Simulation summary

Formula & Space group & Case & Theory & Volume [Å³/atom] \\
\hline
PdPt$_4$MgSb & P4/mmm & -0.75% biaxial strain in the (001) plane & PBEsol & 17 \\